DFT (r2SCAN) run on corundum (alumina), Zn_Al–Zn_Al pair, in its lowest form at each charge (remark: the spin is unsure; the supercell may bias an open shell's anisotropy; not checked against measurements) finished: rate of change of the formation energy with equibiaxial tensile strain in (001), charge +1, Fermi level at the top of the valence band = -126 meV/%, strain derivative of the defect formation energy for uniaxial stress along [100] (tensile strain positive), charge state +1, EF at the VBM, minimum over defect orientations = -58 meV/%, maximum strain derivative of the defect formation energy over orientations, uniaxial tension along [100], charge state +1, Fermi level at the VBM = -33 meV/%
DFT (r2SCAN) run on C in Fd-3m, Ge on C's site next to interstitial C, charge -1, Cs symmetry, local vibrational mode: the 3rd highest of 5 found about its light atoms, mostly of atoms other than the defect's C (remark: the defect has a further local mode, which wasn't calculated) finished: E_kin(atom)/E_kin(mode) for one C at 1.40 Å from the defect C = 0.33, mode kinetic energy fraction on the top contributor of 4 nearby C atoms = 0.25, modal KE fraction (nearby C, 2nd highest value of 4) = 0.12, E_kin(atom)/E_kin(mode) for one C at 1.32 Å from the defect C = 0.09, fraction of the mode's kinetic energy on a nearby C atom (3rd largest contribution among 4 such atoms) = 0.08, fraction of the mode's kinetic energy on a nearby C atom (4th largest contribution among 4 such atoms) = 0.03